Task: estimate the DFT (r2SCAN) result for tetragonal Sc₄FeCo₃ in I4/mmm, no. 139.
Answer: mass per unit volume 5.43 g cm⁻³